First-principles data

| Formula | Space group | System | Theory | E_f [eV] |
|---|---|---|---|---|
| rock-salt SnTe | Fm-3m, no. 225 | neutral tin-on-tellurium antisite (SnTe), 32-atom host supercell, Sn-rich regime | MACE-MPA-0 (machine-learned potential) | 0.55 |